DFT results

Compound & Case & Method & Remark & Binding energy (positive if bound) relative to interstitial H 4.3 Å into the β-Ga2O3 (Fermi level at the VBM of β-Ga2O3) [eV] & Binding energy (positive if bound) relative to interstitial H 4.3 Å into the β-Ga2O3 (Fermi level at mid-gap of β-Ga2O3) [eV] \\
\hline
O vacancy with added H near the interface of amorphous Al2O3 on β-Ga2O3(-201) & 1.1 Å into the β-Ga2O3 from interface 1 & HSE & one site in one model; the passivant doesn't stay bonded at the defect; its depth differs with its charge; not checked against measurements & 0.15 & 0.15 \\